crystal, symmetry, case, theory, WF [eV]
Hf2TiGa2(100) slab, P4/mbm, d_slab = 10.4 Å, HSE06, 4.00
TiMoSi(001) slab, Pnma, d_slab = 12.0 Å, r2SCAN, 4.45
Hf6PtP2, P-62m, "(10-10) surface, 19.0 Å film", MS-B86bl, 3.72
Zr8Bi(001) slab, I4/mmm, d_slab = 6.3 Å, r2SCAN, 3.56